Ge (germanium), substitutional Ag atom, net spin 0 μB at charge +1 and 1 μB at charge 0
functional: DD-r²SCAN
remark: the spin is unsure; depends on the cell's size
ΔQ (+1/0): 2.53 amu^½ Å
maximum ionic displacement between the +1 and 0 charge states: 0.09 Å

GaAs (gallium arsenide), As-on-Ga antisite defect, net spin 0 μB at charge +2 and 1 μB at charge +1
functional: DD-r²SCAN
ΔQ (+2/+1): 1.79 amu^½ Å
maximum ionic displacement between the +2 and +1 charge states: 0.08 Å

4H-SiC [P63mc], Mn on Si's site, on the hexagonal site of Si, net spin 2 μB at charge +1 and 3 μB at charge 0
functional: DD-r²SCAN
ΔQ (+1/0): 0.79 amu^½ Å
maximum ionic displacement between the +1 and 0 charge states: 0.10 Å

Si$_2$N$_2$O (disilicon dinitride oxide) [Cmc2$_1$], Zn-on-Si substitution, net spin 1 μB at charge -1 and 0 μB at charge -2
functional: DD-r²SCAN
ΔQ (-1/-2): 1.55 amu^½ Å
maximum ionic displacement between the -1 and -2 charge states: 0.13 Å

beta-gallium oxide [C2/m], C-on-O substitution, on the O site with 3 Ga neighbours at a mean 1.91 Å, net spin 0 μB at charge +2 and 1 μB at charge +1, in a metastable form at charge +1
functional: r2SCAN meta-GGA
remark: one charge is never the lowest (negative U)
ΔQ (+2/+1): 2.86 amu^½ Å
maximum ionic displacement between the +2 and +1 charge states: 0.21 Å

beta-Si3N4 [P63/m], Pd on Si's site, net spin 2 μB at charge -2 and 1 μB at charge -3
functional: r2SCAN meta-GGA
ΔQ (-2/-3): 6.28 amu^½ Å
maximum ionic displacement between the -2 and -3 charge states: 0.70 Å

hafnium interstitial near the interface between monoclinic HfO$_2$(001) and amorphous SiO$_2$, 1.1 Å into the amorphous SiO2 from interface 2, bonded to 5 O at charge +4, bonded to 6 O at charge -2
functional: HSE06 hybrid DFT
remark: one site in one model; includes a wider rearrangement of the stack; the defect moves or rebonds away from this site; this method missed its lab check; includes rebonding
ΔQ (0/-2): 12.5 amu^½ Å

monoclinic HfO2 [P21/c], Au on Hf's site, net spin 1 μB at charge 0 and 0 μB at charge -1
functional: DD-r²SCAN
remark: one charge is never the lowest (negative U)
ΔQ (0/-1): 3.50 amu^½ Å
maximum ionic displacement between the 0 and -1 charge states: 0.20 Å

an O vacancy near the interface of GeO2 on Ge(001), 4.9 Å into the amorphous GeO2 from interface 2, at a site bonded to 2 Ge
functional: HSE06 hybrid DFT
remark: one site in one model; one charge is only metastable; not converged with the cell's size; this method missed its lab check
ΔQ (+1/0): 5.0 amu^½ Å

InGaZnO4 [P2/m], S on O's site, with its cations ordered, on the O site with 1 Ga + 3 In neighbours at a mean 2.15 Å, net spin 1 μB at charge +1 and 0 μB at charge 0, in a metastable form at charge +1
functional: r2SCAN meta-GGA
remark: one charge is never the lowest (negative U); one charge would lose its carrier to a band
ΔQ (+1/0): 1.31 amu^½ Å
maximum ionic displacement between the +1 and 0 charge states: 0.07 Å

Si (silicon), substitutional Au atom next to a substitutional In atom, net spin 1 μB at charge +1 and 2 μB at charge 0
functional: HSE06 hybrid DFT
remark: the spin is unsure
ΔQ (+1/0): 1.82 amu^½ Å
maximum ionic displacement between the +1 and 0 charge states: 0.09 Å

bixbyite indium oxide, Cr-on-In substitution, on the In site with 6 O neighbours at a mean 2.18 Å, net spin 2 μB at charge +1 and 3 μB at charge 0, in a metastable form at charge +1
functional: HISS
ΔQ (+1/0): 1.58 amu^½ Å
maximum ionic displacement between the +1 and 0 charge states: 0.14 Å